Task: estimate the rev-vdW-DF2 result for the reaction AlH2(Cp)* → AlH2* + (Cp)* on Al/Sc-terminated Al3Sc(111).
Answer: Al-C bond length in the transition state (breaking bond) 2.53 angstrom, modulus of the imaginary harmonic frequency of the transition structure on a rigid slab 43 cm⁻¹, q_ads(TS), net Bader charge -0.80 e and zero-point energy contribution to the forward activation barrier -0.02 eV

Task: estimate the rev-vdW-DF2 result for ligand dissociation (Al(CH3CH(CH2)CH3)3F* → Al(CH3CH(CH2)CH3)2F* + CH3CH(CH2)CH3*) on the Al/Rh termination of RhAl(110).
Answer: Al-C bond length in the transition state (breaking bond) 2.65 angstrom, modulus of the imaginary harmonic frequency of the transition structure on a rigid slab 66 cm⁻¹, q_ads(TS), net Bader charge -0.65 e and zero-point energy contribution to the forward activation barrier 0.03 eV

Q: What does rev-vdW-DF2 give for the reaction Al(CH3CH(CH3)O)(C2H5)2* → Al(CH3CH(CH3)O)(C2H5)* + C2H5* on Al-terminated γ-TiAl(110)?
A: The Al-C bond length in the transition state (breaking bond) is 2.52 angstrom, the modulus of the imaginary harmonic frequency of the transition structure on a rigid slab is 92 cm⁻¹, the q_ads(TS), net Bader charge is -1.11 e and the zero-point energy contribution to the forward activation barrier is -0.01 eV.

Task: estimate the rev-vdW-DF2 result for the reaction Al(C2H5)Cl* → AlCl* + C2H5* on Al-terminated θ-CuAl2(001).
Answer: Al-C bond length in the transition state (breaking bond) 2.85 angstrom, modulus of the imaginary harmonic frequency of the transition structure on a rigid slab 80 cm⁻¹ and zero-point energy contribution to the forward activation barrier -0.03 eV

Q: What does rev-vdW-DF2 give for the reaction Al(C2H5)(EtCp)* → Al(C2H5)* + (EtCp)* on Al-terminated RuAl(100)?
A: The Al-C bond length in the transition state (breaking bond) is 2.55 angstrom, the modulus of the imaginary harmonic frequency of the transition structure on a rigid slab is 43 cm⁻¹, the q_ads(TS), net Bader charge is -0.92 e and the zero-point energy contribution to the forward activation barrier is -0.02 eV.

Q: What does rev-vdW-DF2 give for the bond scission of adsorbed AlH(CH3)F that gives AlHF* and CH3* on the Al-terminated (110) surface of Al3Ta?
A: The Al-C bond length in the transition state (breaking bond) is 3.01 angstrom, the modulus of the imaginary harmonic frequency of the transition structure on a rigid slab is 101 cm⁻¹, the q_ads(TS), net Bader charge is -1.08 e and the zero-point energy contribution to the forward activation barrier is -0.06 eV.

Task: estimate the rev-vdW-DF2 result for Al–CH3CH(CH2)CH3 bond scission in Al(CH3CH(CH2)CH3)2F* yielding Al(CH3CH(CH2)CH3)F* and CH3CH(CH2)CH3* on the Al/Ni-terminated NiAl(110) slab.
Answer: Al-C bond length in the transition state (breaking bond) 2.75 angstrom, modulus of the imaginary harmonic frequency of the transition structure on a rigid slab 52 cm⁻¹, q_ads(TS), net Bader charge -0.32 e and zero-point energy contribution to the forward activation barrier 0.02 eV

Task: estimate the rev-vdW-DF2 result for Al(C2H5)3F* dissociation into Al(C2H5)2F* and C2H5* on the Al/Ir-terminated IrAl(110) surface.
Answer: Al-C bond length in the transition state (breaking bond) 3.29 angstrom, modulus of the imaginary harmonic frequency of the transition structure on a rigid slab 212 cm⁻¹, q_ads(TS), net Bader charge -0.01 e and zero-point energy contribution to the forward activation barrier -0.09 eV

Q: What does rev-vdW-DF2 give for Al(CH3)I2(ads) → AlI2(ads) + CH3(ads) on Cu(111)?
A: The Al-C bond length in the transition state (breaking bond) is 2.83 angstrom, the modulus of the imaginary harmonic frequency of the transition structure on a rigid slab is 112 cm⁻¹, the q_ads(TS), net Bader charge is 0.22 e and the zero-point energy contribution to the forward activation barrier is -0.03 eV.

Q: What does rev-vdW-DF2 give for Al(CH2CHCH2)(CH3)2* dissociation into Al(CH2CHCH2)(CH3)* and CH3* on the Al/Co-terminated CoAl(110) surface (remark: the path may not begin at the reactant's pose)?
A: The Al-C bond length in the transition state (breaking bond) is 2.36 angstrom, the modulus of the imaginary harmonic frequency of the transition structure on a rigid slab is 166 cm⁻¹, the q_ads(TS), net Bader charge is -0.24 e and the zero-point energy contribution to the forward activation barrier is -0.03 eV.

Q: What does rev-vdW-DF2 give for Al(N(CH3)2)(C2H5)(ad) dissociation to Al(N(CH3)2)(ad) + C2H5(ad) over Al3Ti(110) with Al termination?
A: The Al-C bond length in the transition state (breaking bond) is 2.86 angstrom, the modulus of the imaginary harmonic frequency of the transition structure on a rigid slab is 23 cm⁻¹, the q_ads(TS), net Bader charge is -0.82 e and the zero-point energy contribution to the forward activation barrier is -0.05 eV.

Q: What does rev-vdW-DF2 give for Al(CH3)Br(ads) → AlBr(ads) + CH3(ads) on Mo(111)?
A: The Al-C bond length in the transition state (breaking bond) is 3.63 angstrom, the modulus of the imaginary harmonic frequency of the transition structure on a rigid slab is 118 cm⁻¹, the q_ads(TS), net Bader charge is -0.32 e and the zero-point energy contribution to the forward activation barrier is -0.04 eV.